Simulation summary

Within DFT (r2SCAN), RhNiAgIr3 in Amm2 is found to have a formation energy of 0.4 eV per atom.
SnPt3S4Se4 in P3m1 was studied in r²SCAN+D3(BJ), where its formation energy equals -0.5 eV per atom.
Rb4ZnCdGeSn in Cm was studied in AM05 (remark: doubtful: it includes the strain energy of another functional's geometry), where its formation energy equals -0.1 eV per atom.
Ag2CuSbTe4 in #121 was studied in DFT (r2SCAN), where its formation energy equals -0.1 eV per atom.
calcium lead copper oxide (CaPbCu4O6) in #11 was studied in r²SCAN+rVV10, where its formation energy equals -1.2 eV per atom.
Within DFT (r2SCAN), CaCoNiSn2 intermetallic in #119 is found to have a formation energy of -0.3 eV per atom.
Ca2CdPBi in #36 was studied in DFT (r2SCAN), where its formation energy equals -0.9 eV per atom.
strontium lead tin oxide (Sr3PbSn2O9) in #164 was studied in DFT (PBEsol), where its formation energy equals -2.1 eV per atom.
zinc antimonide (Zn3Sb2) in #164 was studied in hybrid DFT (HSE06) (remark: doubtful: it includes the strain energy of another functional's geometry), where its formation energy equals 0.0 eV per atom. Measurements on Zn3Sb2 (phase not stated) find a formation enthalpy of -30.5 kJ/mol (298 K).
Within hybrid DFT (HSE06), strontium bismuth iodide (Sr2BiI) in #166 is found to have a formation energy of -1.4 eV per atom.
indium tin telluride (InSnTe2) in #123 was studied in DFT-LDA (remark: doubtful: it includes the strain energy of another functional's geometry), where its formation energy equals -0.3 eV per atom.
TaW2Mo5 intermetallic in #123 was studied in DFT-LDA (remark: doubtful: it includes the strain energy of another functional's geometry), where its formation energy equals -0.1 eV per atom.
francium thallium manganese fluoride (FrTlMnF5) in #47 was studied in DFT (PBEsol), where its formation energy equals -2.4 eV per atom.
barium nitride (Ba2N) in #166 was studied in optB88-vdW (remark: doubtful: it includes the strain energy of another functional's geometry), where its formation energy equals -0.6 eV per atom.
Within hybrid DFT (HSE06), calcium palladium oxide (CaPdO3) in #194 is found to have a formation energy of -1.3 eV per atom.
MgScInAl intermetallic in #47 was studied in PET-OMAD-S (machine-learned potential), where its formation energy equals -0.4 eV per atom.
PtAuPb2 intermetallic in #164 was studied in MS2 (remark: doubtful: it includes the strain energy of another functional's geometry), where its formation energy equals -0.1 eV per atom.
Within DFT (PBEsol), gadolinium nickel lead germanide (Gd2Ni8PbGe) in #71 is found to have a formation energy of -0.4 eV per atom.
Within PBEsol+D3(BJ), barium gallium tin arsenide (Ba2GaSnAs) in #11 (remark: doubtful: it includes the strain energy of another functional's geometry) is found to have a formation energy of -0.8 eV per atom.
Within DFT (r2SCAN), Mo4Ru5Al intermetallic in #123 is found to have a formation energy of -0.1 eV per atom.
Ti4B2SnPb in P2/m was studied in DFT (PBEsol), where its formation energy equals -0.5 eV per atom.
Within SevenNet-l3i5 (machine-learned potential), niobium iridium germanide (Nb3Ir4Ge4) in #71 is found to have a formation energy of -0.3 eV per atom.
Within DFT (PBEsol), KH2PO4 in #43 is found to have a formation energy of -2.0 eV per atom. In experiments on KH2PO4 (I-42d), the formation enthalpy is -1568.3 kJ/mol (298 K).
Within vdW-DF-cx, sodium chloride (NaCl3) in #166 is found to have a formation energy of -1.2 eV per atom.